DFT results

SOGGA predicts that the (11-20) surface of Zr2Ni4InGa in P-3m1 (10.4 Å slab) (remark: doubtful: it includes the strain energy of another functional's geometry) has a surface energy of 2.05 J m⁻². r2SCAN+rVV10 predicts that the (110) surface of FePt4Ni4 in I4/mmm (11.1 Å slab) has a surface energy of 2.42 J m⁻². r2SCAN+rVV10+SOC predicts that the (11-20) surface of Pb3Sn2S2Se3 in R3m (4.2 Å film) (remark: doubtful: it includes the strain energy of another functional's geometry) has a surface energy of 0.28 J m⁻². LDA predicts that the (110) surface of Cr3Si4 in I4/mmm (6.4 Å slab) (remark: doubtful: it includes the strain energy of another functional's geometry) has a surface energy of 2.14 J m⁻². r2SCAN predicts that the (001) surface of EuVO4 in I41/a (8.5 Å slab) has a surface energy of 0.79 J m⁻². PET-MAD-S 1.6 (machine-learned potential) predicts that the (0001) surface of TaRh3 in R-3m (11.0 Å slab) has a surface energy of 2.59 J m⁻². rev-vdW-DF2 predicts that the (001) surface of rock-salt AgF in Fm-3m (4.9 Å slab) (remark: doubtful: it includes the strain energy of another functional's geometry) has a surface energy of 0.37 J m⁻². MACE-MPA-0 (machine-learned potential) gives the (100) surface of RbKSb2S4 in C2 (11.4 Å slab) a surface energy of 0.23 J m⁻². PET-MAD-S 1.6 (machine-learned potential) gives the (100) surface of CaRh2Al2 in P4/mbm (7.4 Å film) a surface energy of 1.90 J m⁻². SevenNet-l3i5 (machine-learned potential) gives the (100) surface of YRh2B2C in I4/mmm (3.7 Å slab) a surface energy of 1.63 J m⁻². PET-OMat-S (machine-learned potential) predicts that the (110) surface of Cs2SeCl6 in Fm-3m (10.9 Å slab) has a surface energy of 0.07 J m⁻². PBEsol gives the (10-10) surface of Ca3AuSn3Ge2 in P-62m (6.5 Å film) a surface energy of 0.65 J m⁻².